Computed values

When Zn₈Mg₂Se₂Te₅S₃ (Pm, No. 6) is calculated with DFT-r2SCAN, the effective mass of electrons is 0.16 m0.

We ran PET-OMAD-S (machine-learned potential) on Sn₂GaMgBa (I4̄m2, No. 119) and found that its G_VRH is 6.44 GPa, its Hill Young's modulus E_H is 18.26 GPa, its C11 is 43.25 GPa, its C12 is 30.77 GPa, its C13 is 36.55 GPa and its C33 is 44.71 GPa.

We ran MS-B86bl on SnAl₂Sr₂BaO₉ (P3̄m1, No. 164) and found that its cell volume per atom is 12.4 Å³/atom.

When Mn₅FeGeGa (Amm2, No. 38) is calculated with SevenNet-0 (machine-learned potential), the bulk modulus is 113 GPa.

We ran optB88-vdW on the (001) surface of YRuO4 (P21/c) (7.2 Å film) and found that its D(E) averaged from about 0.2 eV below to about 0.2 eV above E_F is 0.418 states/eV per atom.

When the Vac(Cs)⁰ defect (7-fold site) in Cs₂Se₂O₅ (P1, No. 1) (27-atom cell) is calculated with DFT-PBEsol, the computed largest E_g near the Fermi energy is 3.588 eV and the computed HOMO-LUMO gap is 0.023 eV.

We ran PBEsol+DMFT on WTiMo2S8 (Pmm2) and found that its maximum PM-phase persistent d-shell moment is 0.200 μ_B and its max. instantaneous d moment is 1.745 μ_B.

We ran DFT (LDA) on HfZrS6 (Pm) and found that its effective mass of electrons is 0.69 m0.

When the Re(Cu) defect in copper(I) tetracyanoborate (P4̄3m, No. 215) (1 in 4) is calculated with DFT-r2SCAN, the substitution energy E_sub is 3.95 eV.

We ran rMS-RPBEl on the Cuᵢ⁰ defect in Ge₆SSe₄Te (P1, No. 1) (24-atom cell, from the pure elements) (remark: doubtful: it includes the strain energy of another functional's geometry) and found that its ΔE_f is 1.46 eV.

When the (0001) surface of Li3As (P63/mmc) (15.6 Å film) is calculated with evGW0@r²SCAN, the computed bandgap energy is 2.11 eV.

When RhIr₂ (P3̄m1, No. 164) is calculated with DFT-HSE06, the D(E) averaged from about 0.2 eV below to about 0.2 eV above E_F is 0.751 states/eV per atom and the ⟨v_F⟩ is 7.837 10⁵ m/s.

When FeSbSe (P2₁/c, No. 14) is calculated with HISS, the computed bandgap energy is 1.17 eV.

When Ag₅PtNi₃ (Imm2, No. 44) is calculated with DFT-PBEsol, the net magnetic moment μ is 0.13 μB per atom.

We ran DFT-PBEsol on the Bi(Ga) defect (site 1 of 3) in GaFe (R3̄m, No. 166) (1 in 13) and found that its substitution energy E_sub is 2.63 eV.

We ran HSE06+D3(BJ) on a freestanding sheet of Pt₂VSSe₅ (Cm, No. 8) (2 layers) and found that its net magnetic moment μ is 0.11 μB per atom.

We ran DFT-PBEsol on Cl substituting for Se in a sheet of TeSe2 (1 in 24) (remark: doubtful) and found that its ionisation energy is 5.29 eV.

We ran r²SCAN+rVV10 on Zn₇NiY₂ (P4̄m2, No. 115) and found that its D(E) averaged from about 0.4 eV below to about 0.4 eV above E_F is 0.551 states/eV per atom.

We ran MACE-MPA-0 (machine-learned potential) on a neutral Ir vacancy (site 2 of 3) in Ir5GaAl4 (P4/mmm) (40-atom cell, from the pure elements) and found that its ΔE_f is 1.60 eV.

When PuI3 (Cmcm) is calculated with r²SCAN+D3(BJ), the net magnetic moment μ is 1.25 μB per atom.

When a (110)-oriented HgSb₂ surface (I4₁/amd, No. 141) (4.1 Å film) is calculated with HSE12s, the electron affinity is 3.52 eV.

When the In(Cd) defect (site 1 of 2) in CdBeMg₂S₄ (R3m, No. 160) (1 in 6) is calculated with DFT-HSE06, the computed largest E_g near the Fermi energy is 1.792 eV, the computed HOMO-LUMO gap is 0.649 eV, the net magnetic moment of the simulation cell (spin only) is 0.999 μ_B and the maximum local spin moment is 0.291 μ_B.

We ran r²SCAN+rVV10 on Ge substituting for In in Zr5InPb3 (P63/mcm) (1 in 4) (remark: doubtful: it includes the strain energy of another functional's geometry) and found that its substitution energy E_sub is -1.41 eV.

When a freestanding sheet of Ga₆Te₂Se₃S (Cm, No. 8) (1 layer) is calculated with PBEsol+D3(BJ), the hole eff. mass (directional harmonic avg.) is 0.471 m0.

We ran DFT-r2SCAN on a (100)-oriented GaFe₅ surface (C2/m, No. 12) (13.8 Å film) and found that its surface energy σ is 2.46 J/m2.

We ran DFT-PBEsol on Hf3ZrTi2N4 (Cm) and found that its reflectivity at 589 nm is 51.05 %, its index of refraction at 589 nm is 2.761, its 589 nm extinction coefficient is 2.901, its index of refraction at 193 nm is 2.002 and its 193 nm extinction coefficient is 1.664.

When a (101̄1)-oriented AlB2-type yttrium disilicide surface (7.8 Å film) is calculated with DFT-r2SCAN, the mean NN distance is 2.559 angstrom, the extent of the slab's atomic coordinates along the surface normal is 6.328 angstrom and the shortest interatomic distance is 2.369 angstrom.

We ran HSE06+D3(BJ) on a freestanding sheet of Pt₃Hf₂S₇Se₃ (Cm, No. 8) (1 layer) (remark: doubtful) and found that its ionisation energy is 6.03 eV.

When Fe2PtNi (I-4m2) is calculated with DFT-HSE06, the computed bandgap energy is 0.00 eV.

We ran DFT-HSE06 on the (11-20) surface of RbScTe2 (P63/mmc) (6.4 Å film) and found that its computed bandgap energy is 1.71 eV.

When a sheet of Mg2VBr6 (C2/m) (1 layer) is calculated with DFT (LDA), the maximum local spin moment is 2.536 μ_B.

We ran DFT-r2SCAN on the Vac(Y)⁰ defect (next to 12 Fe, 3 Nb and 1 Y) in Fe₈NbY₃ (Cm, No. 8) (36-atom cell, from the pure elements) and found that its ΔE_f is 3.20 eV.